DFT results

Formula  Space group  Case  Functional  Remark  Isotropic hyperfine coupling constant a_iso of ⁴³Ca [MHz]  Anisotropic ⁴³Ca hyperfine constant b (A∥ = a + 2b) [MHz]
cubic Y₂O₃  Ia-3  Ca_Y–Hf_Y center, charge +1, spin 1/2, on the Y site with 6 O at a mean 2.28 Å and the Y site with 6 O at a mean 2.28 Å, about C1 symmetry, nucleus: Ca with 6 O at 2.34 to 2.51 Å, part of the defect, 2.51 Å from the atom with the most spin  r2SCAN on HSE06 geometries  the isotropic part lacks core polarization  1.10  -0.41